Simulation summary

| Crystal | Space group | System | Method | Result |
|---|---|---|---|---|
| Ba2ZrPbO6 | P4/mmm | - | SevenNet-l3i5 (machine-learned potential) | formation energy -2.47 eV/atom |
| PbGe | F-43m | - | RPBE | density of states within about 0.2 eV of the Fermi level 0.208 states/eV per atom; mean Fermi velocity 7.345 10⁵ m/s |
| AgNiAsCl | R3m | (0001) plane strained biaxially by -0.75% | vdW-DF-cx | volume 17.6 Å³/atom |
| Hf2Ti2CrN5 | I4mm | - | PET-OMat-S (machine-learned potential) | volume 10.5 Å³/atom |
| CoWS2Br2 | - | sheet | LDA | mean distance to the nearest neighbour 2.369 Å; height between the outermost atoms 5.067 Å; lattice constant a 3.242 Å; lattice constant b 4.652 Å; mean distance from the W site to its 6 nearest neighbours 2.446 Å |
| MgZn5O6 | P-3m1 | -3% uniaxial strain along [11-20] | PBE | computed band gap 1.03 eV |
| HgIn | R-3m | (0001) plane strained biaxially by -2.25% | PET-OMAD-S (machine-learned potential) | energy relative to the unstrained cell 3.459 meV/atom; mean in-plane stress, positive in tension -0.862 GPa |
| InGa2AlO6 | Cm | - | PBE | electron effective mass 0.25 m_e |
| Ni6GeSi5 | Pmm2 | - | PBEsol | density of states within about 0.4 eV of the Fermi level 0.284 states/eV per atom |
| Ti4C3N | Pm-3m | - | PET-MAD-S 1.6 (machine-learned potential) | lowest optical phonon at the zone centre (negative if imaginary) 252.7 cm⁻¹ |
| In2GeSiO7 | Cm | - | MACE-MPA-0 (machine-learned potential) | volume 12.9 Å³/atom |
| GeSi7 | P-4m2 | - | r2SCAN | computed smallest direct gap 0.876 eV |